{"formula": "Pnma CaSnO3(001) on Pnma YScO3(001)", "xc": "r²SCAN+rVV10", "interfacial work of separation [J/m²]": 3.43, "minimum distance across the interface d_min [Å]": 2.06, "dipole-induced potential shift at the interface [eV]": 0.15}
{"formula": "MgGeN2(100)/TbAsO4(110) heterostructure", "xc": "r²SCAN+rVV10 with HSE06 band edges", "remark": "4f levels left out", "valence band lineup (MgGeN2 measured from TbAsO4) [eV]": 1.65, "conduction band lineup (MgGeN2 measured from TbAsO4) [eV]": -0.19}
{"formula": "GeAsSe(001)/Na2Se(110) heterostructure", "xc": "r²SCAN+rVV10 with HSE06 band edges", "valence band lineup (GeAsSe measured from Na2Se) [eV]": -0.44, "conduction band lineup (GeAsSe measured from Na2Se) [eV]": -1.11}
{"formula": "vertical HgI2/WSi2N4 heterostructure of monolayers", "xc": "HSE06 with r²SCAN's spin-orbit shift", "calculated energy gap of WSi2N4 [eV]": 2.730, "calculated energy gap of HgI2 [eV]": 2.560}
{"formula": "Co substituting for Ni at the type-B NiSi2(111)/Si(111) interface", "case": "at a coverage of 1.95 × 10¹⁴ atoms cm⁻²", "xc": "HSE06", "remark": "an idealized interface; the same calculation in r2SCAN failed its lab check", "impurity segregation energy (interface minus bulk NiSi2) [eV]": 0.89, "n-SBH shift relative to the undoped interface [eV]": 0.16}
{"formula": "Fm-3m Co2FeAl(100) on P4/nmm NdSF(001)", "xc": "r²SCAN+rVV10 with HSE06 band edges", "remark": "this method failed a lab check: a barrier's change between two metals on one substrate; 4f levels left out", "n-type SBH [eV]": -0.06, "p-type SBH [eV]": 2.11}
{"formula": "film of TiN(100) on MgV2O6(201)", "xc": "r²SCAN+rVV10", "remark": "this method failed a lab check: work of separation", "interfacial work of separation [J/m²]": 1.19}
{"formula": "interface of Al0.6875Ga0.3125As0.75P0.25 with GaAs on GaAs(001)", "xc": "HSE06 with spin–orbit coupling", "conduction band lineup (GaAs measured from Al0.6875Ga0.3125As0.75P0.25) [eV]": -0.133, "valence band lineup (Al0.6875Ga0.3125As0.75P0.25 measured from GaAs) [eV]": -0.476, "calculated energy gap of Al0.6875Ga0.3125As0.75P0.25 [eV]": 1.913, "calculated energy gap of GaAs [eV]": 1.304}
{"formula": "film of Pd3Sn(100) on LaRh(010)", "xc": "r²SCAN+rVV10", "interfacial work of separation [J/m²]": 3.15, "minimum distance across the interface d_min [Å]": 2.93, "work function difference (Pd3Sn minus LaRh) [eV]": 2.11}
{"formula": "Cu3Au(100)/Se(10-10)", "xc": "r²SCAN+rVV10 with HSE06 band edges", "remark": "this method failed a lab check: a barrier's change between two metals on one substrate", "n-type SBH [eV]": 1.06, "p-type SBH [eV]": 0.52}
{"formula": "V2Ga5 on Ge(110)", "xc": "r²SCAN with HSE06 band edges", "remark": "this method failed its lab check", "n-type SBH [eV]": 0.53, "p-type SBH [eV]": 0.12}
{"formula": "Zn(0001) on ZrO2(101) (tetragonal zirconia structure)", "xc": "r²SCAN+rVV10 with HSE06 band edges", "n-type SBH [eV]": 1.41}